DFT results

Within PBEsol, a (100)-oriented Mn₄GaAl surface in Cmmm, no. 65 (7.8 Å film) (remark: doubtful) is found to have a D(E) averaged from about 0.2 eV below to about 0.2 eV above E_F of 0.742 states/eV per atom, a spin polarization around the Fermi energy of 5.39 % and a largest single-site spin moment (m_max) of 1.534 μB. Within GAM, TaW in Fd3̄m, no. 227 is found to have a D(E) averaged from about 0.2 eV below to about 0.2 eV above E_F of 0.758 states/eV per atom and a Fermi-surface average of v_F of 6.221 10⁵ m/s. a (112̄0)-oriented HfZr₂ surface in P6/mmm, no. 191 (9.9 Å film) was studied in LDA (VWN), where its D(E) averaged from about 0.2 eV below to about 0.2 eV above E_F equals 1.393 states/eV per atom. Within HISS, a (112̄0)-oriented TiNiAl₂ surface in P3m1, no. 156 (8.4 Å film) is found to have a D(E) averaged from about 0.2 eV below to about 0.2 eV above E_F of 0.451 states/eV per atom. a (0001)-oriented MgGa₂ surface in P6₃/mmc, no. 194 (10.2 Å film) was studied in optB88-vdW, where its D(E) averaged from about 0.2 eV below to about 0.2 eV above E_F equals 0.359 states/eV per atom. The (100) surface of CoPt3Ni2 in C2/m (12.9 Å film) was studied in LDA, where its D(E) averaged from about 0.2 eV below to about 0.2 eV above E_F equals 1.490 states/eV per atom, its spin polarization around the Fermi energy equals -61.44 % and its largest single-site spin moment (m_max) equals 1.863 μB. A (100) surface slab of WRh₂Co (about 8 Å thick ({0001} on the underlying hexagonal axes), with Ir for the outermost Co) was studied in LDA, where its D(E) averaged from about 0.2 eV below to about 0.2 eV above E_F equals 0.979 states/eV per atom, its spin polarization around the Fermi energy equals 2.38 % and its largest single-site spin moment (m_max) equals 0.623 μB. Within LDA, the (0001) facet of cobalt (Co) in P6/mmm, no. 191 (6.4 Å film) is found to have a D(E) averaged from about 0.2 eV below to about 0.2 eV above E_F of 1.272 states/eV per atom, a spin polarization around the Fermi energy of -65.29 %, a largest single-site spin moment (m_max) of 1.697 μB, a MCA energy (positive for easy-axis anisotropy) of -0.146 meV per atom, an areal magnetocrystalline anisotropy energy density of the film (easy axis positive) of -1.454 mJ/m² and an orbital magnetic moment of the most magnetic element of 0.069 μB. Within r²SCAN, a (101̄0)-oriented TaAu₅ surface in P6̄2m, no. 189 (4.3 Å film) is found to have a D(E) averaged from about 0.2 eV below to about 0.2 eV above E_F of 1.039 states/eV per atom. a (101)-oriented HfZr₂Zn₃ surface in P4/mmm, no. 123 (12.4 Å film) was studied in HSE06, where its D(E) averaged from about 0.2 eV below to about 0.2 eV above E_F equals 0.574 states/eV per atom. Within r2SCAN+rVV10, a (101)-oriented Th₂Ge surface in I4/mcm, no. 140 (6.9 Å film) is found to have a D(E) averaged from about 0.2 eV below to about 0.2 eV above E_F of 1.063 states/eV per atom. Within r²SCAN, a (112̄0)-oriented NiAs-type IrSb surface (6.0 Å film) is found to have a D(E) averaged from about 0.2 eV below to about 0.2 eV above E_F of 0.776 states/eV per atom. a (100)-oriented SrNiSiN surface in P4/nmm, no. 129 (5.6 Å film) was studied in r²SCAN, where its D(E) averaged from about 0.2 eV below to about 0.2 eV above E_F equals 0.388 states/eV per atom. Within PBEsol, ScZr₂Zn₅ in I4/mmm, no. 139 is found to have a D(E) averaged from about 0.2 eV below to about 0.2 eV above E_F of 0.497 states/eV per atom, an isotropic shear modulus μ (Hill approximation) of 42.28 GPa, an aggregate Young's modulus Y (VRH) of 111.6 GPa, an elastic stiffness coefficient c11 of 171.4 GPa, an elastic stiffness coefficient c12 of 48.94 GPa and an elastic stiffness coefficient c13 of 90.44 GPa. Sc₃Se₂S in Immm, no. 71 was studied in PBEsol, where its D(E) averaged from about 0.2 eV below to about 0.2 eV above E_F equals 0.521 states/eV per atom. Within HSE06, a (110) surface slab of SrZrPt₂ (about 10 Å thick (on the ordered crystal's own axes), with La for the outermost Sr) is found to have a D(E) averaged from about 0.2 eV below to about 0.2 eV above E_F of 0.419 states/eV per atom. HfAlC₂ in P4/mmm, no. 123 was studied in LDA, where its D(E) averaged from about 0.2 eV below to about 0.2 eV above E_F equals 0.612 states/eV per atom and its Fermi-surface average of v_F equals 4.327 10⁵ m/s. Within HSE06, a (0001)-oriented Au₂SnSb₂ surface in R3̄m, no. 166 (8.0 Å film) is found to have a D(E) averaged from about 0.2 eV below to about 0.2 eV above E_F of 0.731 states/eV per atom. The (101) surface of CoPt5 in P4/mmm (10.6 Å film) was studied in LDA, where its D(E) averaged from about 0.2 eV below to about 0.2 eV above E_F equals 1.450 states/eV per atom, its spin polarization around the Fermi energy equals -10.00 % and its largest single-site spin moment (m_max) equals 1.955 μB. Within HSE06, a (110) surface slab of Pt₈Pd (about 12 Å thick ({100} on the underlying cubic axes), with Ir for the outermost Pt) is found to have a D(E) averaged from about 0.2 eV below to about 0.2 eV above E_F of 0.815 states/eV per atom. The (100) surface of NbW4Mo in Cmm2 (9.5 Å film) was studied in HSE06, where its D(E) averaged from about 0.2 eV below to about 0.2 eV above E_F equals 0.572 states/eV per atom. A sheet of CrMnSe4 in P2/m (2 layers) was studied in rVV10, where its D(E) averaged from about 0.2 eV below to about 0.2 eV above E_F equals 0.398 states/eV per atom, its spin polarization around the Fermi energy equals 68.95 % and its largest single-site spin moment (m_max) equals 2.991 μB. A (0001) film of Pt3Zn2 (about 11 Å thick ({111} on the underlying cubic axes)) was studied in HSE06, where its D(E) averaged from about 0.2 eV below to about 0.2 eV above E_F equals 0.385 states/eV per atom. The (001) surface of Sc5BiSe4 in Immm (9.7 Å film) was studied in BEEF-vdW, where its D(E) averaged from about 0.2 eV below to about 0.2 eV above E_F equals 0.799 states/eV per atom.